Simulation summary

(11-20)-oriented ZnAu2PtSc4 surface (space group R-3m), 7.0 Å film; r2SCAN+SOC; average DOS within approximately ±0.2 eV of the Fermi level: 0.781 states/eV per atom
PtAu3, (110) film, about 8 Å thick ({100} on the underlying cubic axes), with Cu for the outermost Au; LDA; average DOS within approximately ±0.2 eV of the Fermi level: 0.463 states/eV per atom
MgScAu2, (110) film, about 9 Å thick, with Cu for the outermost Au; HSE06; average DOS within approximately ±0.2 eV of the Fermi level: 0.430 states/eV per atom
ZrAgAl (space group P-62m), (10-10) surface, 11.7 Å film; r²SCAN; average DOS within approximately ±0.2 eV of the Fermi level: 0.752 states/eV per atom